Calculated properties

r2SCAN+rVV10 predicts that the (11-2) As3Se4 surface (C2/m) has a surface energy of 0.14 J/m2.

PBEsol predicts that HgBi16Sr7O48 (P-31m) has a bulk modulus of 81 GPa.

r2SCAN+rVV10, against HSE06's band edges gives the Na_Pb defect in β-PbO (Pbcm) a defect's acceptor level, above the valence-band top of 0.55 eV and a defect's deepest level, from the nearer band edge of 0.55 eV.

r²SCAN gives Sr6YGaB6O18 (R-3) a density of 4.40 g/cm³, an energy above competing phases of -16 meV/atom and a cohesive energy of 6.36 eV/atom.

the study of a defect (r2SCAN, against HSE06's band edges) predicts that the Ni_i defect in Ti3Zr2Pb5O15 (Pmm2) has a defect's formation energy in mid-gap, under the growth that favours it of 0.60 eV and an interstitial's formation energy in mid-gap, from its element of 0.60 eV.

r2SCAN+rVV10 gives Pt3P2S8 (P-3m1) a Fröhlich coupling α of the electrons of 0.23, a binding of the electrons' large polaron of 11.1 meV, a mass of the electrons' large polaron of 0.678 mₑ, a static permittivity behind the polarons of 6.7 and a mean energy of the longitudinal polar phonons of 46 meV.

r²SCAN predicts that BiPt4Pd4 (I4/mmm) has a magnetic moment of 0.00 μB/atom.

r2SCAN+rVV10 gives the (331) Os2ZrHf surface (Fm-3m) a surface energy of 3.22 J/m2.

r²SCAN predicts that PtHg3Ag8Ge4Te8S8 (C2) has a formation energy of -0.17 eV/atom.

r²SCAN gives the B_i defect in Zr2MgN3 (Pnma) a binding energy of one added B atom of -4.01 eV, a volume that one added B atom takes up of 8.9 Å³ and a change of the cell's net moment with one B atom added of 0.00 μB.

the study of a defect in HSE06 (in r2SCAN's lattice) predicts that the Ni_In defect in AlInN2 (Pmc2_1) has a defect's donor level by HSE06, below the conduction-band bottom of 2.46 eV, a defect's acceptor level by HSE06, above the valence-band top of 1.49 eV and a defect's deepest level by HSE06, from the nearer band edge of 1.04 eV.

r²SCAN gives the (10-2) Bi2Sr surface (P2_1/m) a work function of 3.40 eV.

HSE06 predicts that CIPS (CuInP2S6) (Cc) has a computed least direct gap of 2.65 eV and a computed band gap with spin-orbit coupling of 2.61 eV.

G0W0 with the Bethe-Salpeter equation (from r2SCAN) gives Sc2Ba2O5 (Ima2) a computed optical gap by G0W0 and the Bethe-Salpeter equation of 4.27 eV, an energy of the lowest direct exciton by G0W0 and the Bethe-Salpeter equation of 4.27 eV and a computed binding energy of the exciton that the optical gap counts of 0.37 eV.

r²SCAN gives In6Sr2BaO12 (P-6) a formation energy of -2.20 eV/atom.

r²SCAN gives the (11-20) Zn2Pd3Er surface (P6_3/mmc) a surface energy of 1.38 J/m2.